First-principles data

HSE06 (relaxed in HSE06) gives an interstitial O2 molecule in amorphous In-Ga-Zn oxide (In:Ga:Zn = 1:4:1) (Fermi level at the conduction band minimum, against O2 gas) (remark: a learned potential made the glass; not checked against measurements, and a related check on crystals missed; without dispersion) a standard deviation σ of ΔE_f(q = 0) over sites adjoining voids of 0.40 eV, a standard deviation σ of ΔE_f(q = -1) over sites adjoining voids of 0.35 eV and a standard deviation σ of ΔE_f(q = -2) over sites adjoining voids of 0.21 eV.